DFT results

At the r2SCAN+rVV10//rev-vdW-DF2 level, the decomposition of CH3CH2CH2C* to CH3CH2CHC* and H* on the Sc/Si-terminated (010) surface of ScSi indexed with c < a < b (remark: not checked against measurements; the program warned about an electronic state) shows a reaction energy with each species adsorbed separately of -0.06 eV. At the HSE06 hybrid DFT level, interstitial H near the interface of amorphous HfO2 on amorphous InGa3Zn2O8 (0.9 Å into the amorphous InGa3Zn2O8 from interface 2, bonded to 1 O at charge +1, bonded to 1 Hf + 2 Zn at charge -1) (remark: one site in one model; one charge is only metastable; the glass itself may hold the carrier; this method missed its lab check; includes rebonding) shows a mass-weighted displacement ΔQ between charge states +1 and -1 of 11.4 amu^½ Å. At the harmonic transition-state theory on rev-vdW-DF2 level, *BHOCH(CH2N(CH3)2)(CH3) → *BOCH(CH2N(CH3)2)(CH3) + *H over Ni(111) (remark: this method missed its lab check on barriers) shows a log10 of the rate constant of the forward reaction in s⁻¹ at 200 °C of 12.7, a log10 of the rate constant of the forward reaction in s⁻¹ at 300 °C of 12.9, a log10 of the rate constant of the forward reaction in s⁻¹ at 400 °C of 13.1 and a log10 of the backward rate constant in site⁻¹ s⁻¹ at 300 °C and unit coverages of 9.3. At the PBEsol on r2SCAN+rVV10 geometries level, a rutile (101) TiO2/ZrO2 SL (1 and 1 cation planes in turn, stress-free, space group Pc, the ideal rutile cell's axes) (remark: this method missed its lab check) shows a clamped-ion permittivity ε∞,a of 5.72, a bb component of the electronic dielectric tensor of 5.89 and a clamped-ion dielectric constant in the c direction of 6.64. According to HSE06 on r2SCAN geometries, an In atom (neighbours O at 2.06, 2.09, 2.11 and 2.32 Å; nearest metal Ga at 3.13 Å; 1.92 Å from the defect) with the most spin in its sphere at an O vacancy (charge +1; the missing O was bonded to 4 In; nearest metals In at 1.9 Å, In at 2.3 Å, In at 2.5 Å, In at 2.7 Å and In at 3.6 Å) in amorphous In-Ga-Zn oxide (In:Ga:Zn = 2:1:1) (remark: a learned potential made the glass; this form is never the stable one in HSE06) has an integrated s spin density within the atom's PAW sphere of 0.089 electrons, a p spin population ρp inside the atom's PAW sphere of 0.074 electrons and a nd↑ − nd↓ in the atom's PAW sphere of 0.007 electrons. According to transition-state theory on rev-vdW-DF2//r2SCAN+rVV10, the reaction O-H* + HfCp(NMe2)3 → O-Hf(C5H5)(NMe2)2* + HNMe2 (HfCp(NMe2)3 = (cyclopentadienyl)tris(dimethylamido)hafnium) at a full inhibitor layer of ethanethiol (bound by EtSH + OH* → C2H5S* + H2O; 3.3 per nm²) on a-HfO2 with a surface OH coverage of 6.7 per nm² (1.19 nm² cell, gas at 10 Pa) (remark: not checked against measurements; a surface atom is drawn up, over an unknown barrier; an unconfirmed saddle; one patch of a glass that a learned potential made; with estimated vibrations) has an activation energy of the reaction from the adsorbed state, from the local Arrhenius slope at 250 °C of 0.81 eV, a log10 of the first-order rate constant for reaction of the adsorbed species, in s⁻¹, at 250 °C of 3.1, a base-10 logarithm of the reverse rate coefficient in s⁻¹ at 250 °C of 7.8 and a log10 of the reaction probability at 250 °C of -9.6. At the r2SCAN+rVV10 level, individual Sc atom on a free-standing graphene membrane with one C vacancy, its 3 undercoordinated neighbours replaced by N (where it lands) (remark: an electronic state is unsure) shows a QB(Sc) of 1.76 e, a Hirshfeld spin moment of Sc of 0.54 μ_B, a spin moment of the whole cell (N↑ − N↓) of 0.92 μ_B and a minimum Sc–N separation of 2.00 Å. According to r2SCAN+rVV10, the reaction C4H10O3P* + H2O → BuPO3H2 + OH* at a full inhibitor layer of butylphosphonic acid (bound by BuPO3H2 → PC4H10O3* + ½ H2; 5.9 per nm²) on bare Mo(110) slab (1.54 nm² cell) has a dTS(H–O) of the bond formed in the reaction of 0.98 Å, a dTS(O–H) of the bond cleaved in the reaction of 2.37 Å, a smallest of the 3 scissile oxygen–molybdenum bond distances at the transition state of 2.27 Å, a longest oxygen–molybdenum distance in the transition state among the 3 such bonds broken in the reaction of 3.23 Å, a minimum possible magnitude of the transition state's imaginary frequency of 219 cm^-1 and a ΔE_ZPE of the transition state with respect to the isolated reactants of 0.08 eV. At the r2SCAN-D4//ωB97X-D3(BJ) level, the gas-phase dissociative electron attachment e⁻ + Ir(acac)(cod) → Ir(acac)⁻ + cod (acac: acetylacetonato, cod: 1,5-cyclooctadiene) (remark: not checked against measurements; a ground state's spin is unsure) shows a thermodynamic threshold (T = 0 K) of 4.53 eV. According to DFT (PBEsol), Al self-diffusion along the coincidence interface of Al(111) with N-terminated TiN(111) (matched at 13:12 surface cells, rotated by 16.1°, TiN strained by -1.7% and -1.7%) (remark: the same calculation in r2SCAN missed its lab check; an idealized interface; the clean interface may be only metastable; may depend on the cell's width) has an E_f(Al_i) of 2.13 eV. At the r2SCAN meta-GGA level, the (111) coherent twin boundary with a cation twin plane in ZrC [Fm-3m] (remark: rough) shows a dilatation normal to the fault plane of 0.01 Å. According to transition-state theory on optB88-vdW//r2SCAN+rVV10, the reaction [C6H4N3]* + MoO2Cl2 → Cl* + [C6H4N3]MoO2Cl at a full inhibitor layer of benzotriazole (bound by benzotriazole + OH* → C6H4N3* + H2O; 3.6 per nm²) on a-Al2O3 with a surface OH coverage of 7.2 per nm² (1.11 nm² cell, gas at 10 Pa) (remark: not checked against measurements; from a constrained structure, not a true saddle; one patch of a glass that a learned potential made; the slab has a lower form; the top may be a constrained point on the way into the layer; with estimated vibrations) has a log10 of the first-order rate constant for reaction of the adsorbed species, in s⁻¹, at 400 °C of -4.0. According to RPBE, supported W_6 on the bare CoSi2(111) surface terminated by the Si-Co-Si trilayer (lowest form found, unreacted with the surface) (remark: the same calculation in r2SCAN+rVV10 missed its lab check; rests on an intact structure that is metastable against reacting with the surface) has a cluster binding energy per atom vs. separated adatoms on the surface (positive = bound) of -0.60 eV, a single-atom removal energy, referenced to an isolated adatom on the surface of -0.76 eV, a ΔE per atom relative to bulk metal of 1.39 eV, a cluster binding energy per atom with respect to atoms in vacuum (> 0 if bound) of 6.26 eV and a binding energy relative to separate adsorbed clusters of 3 and 3 atoms (positive if bound) of 0.76 eV. At the harmonic transition-state theory on r2SCAN+rVV10//rev-vdW-DF2 level, ring ligand loss from adsorbed Mo(cyclo[CCHCHCHCHCH])(C6H6) to give Mo(C6H6)* and cyclo[CCHCHCHCHCH]* on the Si termination of Mo3Si(110) (remark: the same calculation in rev-vdW-DF2 missed its lab check on barriers) shows a log10 of the rate constant of the forward reaction in s⁻¹ at 200 °C of 8.8, a log10 of the rate constant of the forward reaction in s⁻¹ at 300 °C of 9.5, a log10 of the rate constant of the forward reaction in s⁻¹ at 400 °C of 10.0 and a log10 of the backward rate constant in site⁻¹ s⁻¹ at 300 °C and unit coverages of 3.7. According to ωB97M-V//ωB97X-D3(BJ), the SiHCl2 + F⁺ + 2e⁻ channel in the electron ionization of gas-phase SiHFCl2 (remark: not checked against measurements) has a thermodynamic threshold (T = 0 K) of 24.09 eV. According to r2SCAN meta-GGA, an O atom (bonded to 2 In, 1 Ga and 1 Zn; 3.70 Å from the defect) at an O vacancy (charge 0; the missing O was bonded to 2 In and 1 Zn; nearest metals In at 1.8 Å, In at 1.8 Å, Zn at 2.9 Å, Zn at 3.4 Å and Ga at 3.6 Å) in amorphous form of InGaZnO4 (remark: such values missed their lab check; a learned potential made the glass) has a ¹⁷O quadrupolar coupling constant C_Q of -1.27 MHz and an EFG asymmetry parameter η of 0.49.